DFT results

Formula	System	Theory	Remark	Result
OH-terminated α-cristobalite SiO₂(101) with 4.9 single Si-OH groups per nm²	band of the Si-O stretch of O bonded to Ir and Si (mixed with the rock of CH2 bonded to two C; 2 modes per cell) at the reacting site after the step O-H* + Ir(EtCp)(cod) → O-Ir(cod)* + EtCpH (cod = 1,5-cyclooctadiene), cell area 1.6 nm²	r²SCAN+rVV10	the product may have lower forms	mean bond distance of the stretching bonds 1.593 Å; Cartesian force constant of the bonded pair projected onto the bond axis 30.6 eV/Å²; relative contribution of the named vibration to the band 31 %
β-phase Si₃N₄ (0001) surface with areal densities of 6.0 NH₂/nm² and 6.0 NH/nm²	band of the symmetric N-H stretch of NH2 bonded to Hf (2 modes per cell) at the reacting site after the step N-Hf(NH2)(NMe2)2* + NH3 → N-Hf(NH2)2(NMe2)* + HNMe2 (earlier: Hf(NMe2)4 binds at N-H and loses NMe2 as HNMe2, then NH3 replaces the grafted group's NMe2 with NH2, releasing HNMe2), cell area 1.5 nm²	rev-vdW-DF2	the product may have lower forms	mean bond distance of the stretching bonds 1.022 Å
bare Si(001) slab with the (2×1) reconstruction	band of the Si-B stretch of BH2 bonded to Si (one mode per cell) at the reacting site after the step BH3(g) → BH2* + H* (at the two atoms of one dimer (bare Si and bare Si)), cell area 2.4 nm²	rev-vdW-DF2	the product may have lower forms	mean bond distance of the stretching bonds 1.948 Å